First-principles data

Crystal  Case  Theory  Remark  Ti-Cl bond length in the transition state (breaking bond) [Å]  Modulus of the imaginary harmonic frequency of the transition structure on a rigid slab [cm⁻¹]  net charge on the adsorbate at the saddle point (Bader partitioning) [e]  Zero-point energy correction to the forward activation energy [eV]
dissociation of adsorbed Ti(CH₃)Cl₃ into adsorbed Ti(CH₃)Cl₂ and Cl on the Si-terminated C54-TiSi₂(111) surface precovered with 8.8 CH₃/nm²  in-plane cell area 1.36 nm²  rev-vdW-DF2  the barrier may be too high, as the path starts above the reactants' lowest state; the surface itself rearranges; the layer rearranges into a higher form than its reference, and a lower one may exist; may include a further rebuilding of the surface  3.33  35  -0.45  0.01